Calculated properties

Q: What does r²SCAN+U give for monoclinic CuCoB2O5 [P2_1/c]?
A: The theoretical density is 4.14 g/cm^3 and the energy relative to competing phases is 71 meV/atom.